The (010) surface of monoclinic Cu2GeS3 (Cc) was studied in the study of adsorption in HSE06+D4 (starting from r2SCAN's structures) (remark: at this coverage), where its adsorption energy of H by HSE06+D4 equals 0.27 eV. SrBe2As2 (I4/mmm) was studied in r2SCAN+rVV10, where its bulk modulus equals 68 GPa. The (011) surface of Sr2CaTeO6 (P21/c) was studied in r2SCAN (remark: perhaps lowered by a distortion), where its surface energy equals 1.26 J/m². gadolinium oxytelluride (Gd2O2Te) (I4/mmm) was studied in r2SCAN, where its formation energy equals -3.19 eV per atom. Sc3Te2S (C2/m) was studied in r2SCAN+rVV10, where its theoretical band gap equals 0.00 eV. the La2Rh2In (1 1 -1) surface (C2/c) was studied in r2SCAN, where its surface energy equals 0.98 J/m². Within r2SCAN, the neutral Sb vacancy in CaPtSb (Pnma) is found to have a change of the net moment by a vacancy of 0.00 μB. The (3 1 1) surface of strontium metaniobate (SrNb2O6) (Fm-3m) was studied in band alignment in G0W0 (on r2SCAN's bands) (remark: the crystal distorts in a learned potential), where its ionisation energy by G0W0 equals 7.66 eV and its electron affinity by G0W0 at the most stable face equals 4.74 eV. MnIn15Te8S16 (Cm) was studied in PBEsol, where its volume equals 30.7 Å³ per atom. the Al3BC (10-10) surface (P6_3/mmc) was studied in the study of adsorption in HSE06 (starting from r2SCAN's structures) (remark: at this coverage), where its adsorption energy of H by HSE06 equals -0.19 eV. Within HSE06, PtGa8Ge3Br32 (C2/m) is found to have a theoretical band gap of 2.55 eV. FeTa3S6 (P6_322) was studied in r2SCAN, where its largest atomic moment equals 3.22 μB, its magnetisation equals 0.00 T, its size of the spin polarisation at Fermi level equals 0.00 % and its lead of parallel spins over the best other order equals -155 meV per magnetic atom. Within r2SCAN+rVV10, the Ag8Cd3Ge4WTe12Se4 (0 0 1) surface (Cm) is found to have a surface energy of 0.31 J/m². Within r2SCAN, ZrAgZn (P6_3/mmc) is found to have a formation energy of -0.19 eV per atom. Sc4C2As (Cmcm) was studied in PBEsol, where its bulk modulus equals 122 GPa. NiZn4 (I4/m) was studied in r2SCAN, where its shear modulus equals 50 GPa and its Young's modulus equals 132 GPa.